Task: estimate the r2SCAN result for the N-N pair (interstitial N) in Ru (P63/mmc) (96-site supercell, 2.59 Å apart, sharing 2 host neighbours, each N beside 6 Ru) (remark: not checked against measurements).
Answer: E_bind (> 0 attractive, < 0 repulsive) -0.301 eV

Q: What does PBEsol on HSE06 geometries give for interstitial H (charge -1; 1.4 Å into the amorphous SiO2 from the Si0.75Ge0.25/SiO2 interface at the channel's upper face; nearest its centre are H at 0.0 Å, Si at 1.5 Å and O at 2.4 Å) in a stack of HfO₂ with an interfacial layer of SiO₂ on Si₀.₇₅Ge₀.₂₅(001) strained to match silicon (remark: atoms' shifts narrowly missed their lab check; one small model of the interface; the alloy is an ordered stand-in)?
A: The defect-induced initial-state Si 2p core-level shift for one atom 3.5 Å from the defect center is -0.21 eV, the defect-induced initial-state Si 2p core-level shift for one atom 3.7 Å from the defect center is -0.20 eV, the defect-induced initial-state O 1s core-level shift for one atom 3.7 Å from the defect center is -0.12 eV, the defect-induced initial-state O 1s core-level shift for one atom 3.8 Å from the defect center is -0.11 eV, the defect-induced initial-state Si 2p core-level shift for one atom 3.8 Å from the defect center is -0.24 eV and the defect-induced initial-state O 1s core-level shift for one atom 3.9 Å from the defect center is 0.01 eV.

Q: What does HSE06 ΔSCF on r²SCAN geometries give for interstitial Ag in alpha-quartz SiO2 (P3221) (charge +1, atom: Ag with 6 O at 2.23 to 2.61 Å, part of the defect) (remark: such values missed their lab check, which had only other elements)?
A: The Ag 3d core-level shift with respect to Ag_Si in the -1 charge state is -0.04 eV.

Q: What does r²SCAN+rVV10 give for initially bare α-Al2O3(0001), after adsorbing 2.9 HF per nm² (1.37 nm² cell) (remark: from a provisional projection)?
A: The mean ICOHP of the intact O–Al back bonds before modification, for surface O bonded to 1 H of the added atoms is -5.83 eV and the mean ICOHP of the intact O–Al back bonds after modification, for surface O bonded to 1 added H is -4.11 eV.

Q: What does r²SCAN+rVV10 on rescaled rev-vdW-DF2 geometries give for substitutional Cu at a top-layer Si site of Ni/Si-terminated NiSi(111) (indices refer to a cell with b < a < c) (remark: the same calculation in rev-vdW-DF2 missed its lab check on pure metals)?
A: The E_f(Cu_Si) with respect to solid Cu and Si is 0.96 eV and the segregation energy relative to the equivalent site 4.9 Å below the surface (negative if this site is favored) is -0.32 eV.

Task: estimate the transition-state theory on optB88-vdW//r²SCAN+rVV10 result for butylphosphonic acid adsorbed on (0001) surface of wurtzite CoO bearing 5.7 bridging OH groups per square nanometre, representing cobalt native oxide (1.40 nm² supercell, gas pressure 10 Pa) (remark: not checked against measurements; this method nearly closes the oxide's gap).
Answer: lg θeq for molecular adsorption at 250 °C, with no reactions considered 0.0

Q: What does a mean-field microkinetic model on rev-vdW-DF2 (worse than guessing on published processes) give for thermal ALD of MoSi2 on Si-terminated tetragonal MoSi2(112) from MoCl4, then SiH4, then H2 (doses: 10 Pa for 2 s then 100 Pa for 10 s then 100 Pa for 10 s, with 5 s purges) (remark: this model missed its lab check; some by-products' volatility is assumed; saturation is unsure, as dense layers rebuild the surface; no growth of MoSi2; that may be false, as this functional puts deposition too far uphill; not yet steady)?
A: The net growth per cycle (GPC) of Mo at 200 °C is 0.0063 atoms/nm² and the net growth per cycle (GPC) of Si at 200 °C is 0.00 atoms/nm².

Task: estimate the r²SCAN with semicore states result for an O atom (bonded to 4 In at 2.10 to 2.30 Å) in amorphous indium gallium zinc oxide with an atomic ratio of In:Ga:Zn = 2:1:1 (pristine, quenched model 7) (remark: such values missed their lab check; a learned potential made the glass).
Answer: ¹⁷O QCC (C_Q) -2.35 MHz

Task: estimate the harmonic transition-state theory on optB88-vdW//rev-vdW-DF2 result for the reaction CH3C(CH3)CH3* → CH3CCH3* + CH3* on N/Ti-terminated TiN(100) (remark: the same calculation in rev-vdW-DF2 missed its lab check on barriers).
Answer: log10(kf/s⁻¹) at 200 °C -7.4, log10(kf/s⁻¹) at 300 °C -3.8, log10(kf/s⁻¹) at 400 °C -1.2 and log10 of the reverse reaction rate per site in s⁻¹ at unit coverages and 300 °C 6.8

Q: What does r²SCAN+rVV10 give for Pbca Hf₀.₅Zr₀.₅O₂ doped with 3.12% Ge on the cation sublattice plus 1.56% uncompensated vacancies on the O sublattice (σ = 0, single SQS configuration, Zr₁₆Hf₁₅GeO₆₃)?
A: The average Bader charge of Ge is 1.36 e, the average Bader charge of Hf is 2.73 e, the average Bader charge of Zr is 2.69 e and the average Bader charge of O is -1.35 e.

Task: estimate the CCSD(T)//PBE0-D3(BJ) result for the gas-phase reaction YCp2(iBu) → YCp2 + iBu (remark: not checked against measurements; the program warned about an electronic state).
Answer: bond dissociation enthalpy (BDE) at 298 K 292.0 kJ mol⁻¹

Q: What does HSE06 give for zinc- and silicon-codoped wurtzite Al₀.₇₅Sc₀.₂₅N, with 2.08% and 2.08% of cation sites occupied, respectively (0 GPa, Al₃₄Sc₁₂SiZnN₄₈ quasirandom supercell, single configuration, one polar domain) (remark: the same calculation in r2SCAN+rVV10 missed its lab check)?
A: The piezoelectric coefficient d33 is 13.7 pm/V, the piezoelectric coefficient d31 is -5.1 pm/V, the piezoelectric coefficient d15 is -2.7 pm/V and the clamped-film piezoelectric coefficient d33,f along c is 8.51 pm/V.

Task: estimate the RPBE-D3//r²SCAN+rVV10 result for InMe3 adsorbed on fluorinated monoclinic HfO2(-111), with 18.3 F per nm² (coverage 0.76 per nm², reacted: split into InC2H6 (on F) and CH3 (on Hf), 1 In-C bond opened) (remark: not checked against measurements; the surface is metastable, as it has a lower form; other products may be lower).
Answer: adsorption energy of the reacted state relative to the gas-phase molecule (negative if exothermic) -1.84 eV

Task: estimate the r²SCAN+rVV10 result for a short-circuited NiSi₂(111)/Al₀.₆₇Sc₀.₃₃N(0001)/NiSi₂(111) capacitor with a wurtzite film and Si-terminated electrodes (8 cation planes thick, ordered alloy with zigzag chains of the rarer cation, fluorite-type NiSi2 strained to fit the film, abrupt single-domain model, polarized from bottom to top, with one N moved from the film's outermost layer into the electrode at the top interface, one per 83 Å², neutral cell) (remark: not checked against measurements; includes the electrode's rearranging).
Answer: ΔE for N transfer (film → electrode) 4.77 eV

Task: estimate the r2SCAN result for an O atom (bonded to 3 In and 1 Zn; 3.79 Å from the defect) at an O vacancy holding two H (charge +2; as one H on metal and a hydroxyl; the missing O was bonded to 1 In, 1 Ga and 1 Zn; nearest metals Zn at 1.9 Å, In at 2.1 Å, Ga at 2.7 Å, Zn at 3.4 Å and Zn at 3.4 Å) in low-density non-crystalline InGaZnO₄ (mass density 5.53 g/cm³) (remark: not checked against measurements; a learned potential made the glass; without the cell's charged background, about 0.2 eV higher per unit of positive charge; with the core hole its sign may differ).
Answer: initial-state O 1s core-level binding energy shift relative to the O average in the defect-free film 0.56 eV and O 1s binding energy shift in the initial-state approximation, relative to the same atom without the defect 0.10 eV

Task: estimate the PBEsol result for a Si self-interstitial in CoSi (P2₁3, #198) (remark: the same calculation in r2SCAN missed its lab check on diffusion in compounds; its lowest form is Si on Co's site plus Co interstitial).
Answer: migration barrier 0.77 eV, activation energy for diffusion (formation + migration), stoichiometric crystal at 300 °C 7.18 eV, migration barrier Em (reference: lowest metastable intermediate on the minimum-energy path) 0.18 eV and transition-state energy referenced to the unreconstructed defect 0.19 eV